Calculated properties

crystal	symmetry	system	theory	remark	work function [eV]
Y5SiSe5(100) surface	C2/m, monoclinic	slab thickness = 12.1 Å	PBEsol	doubtful	3.54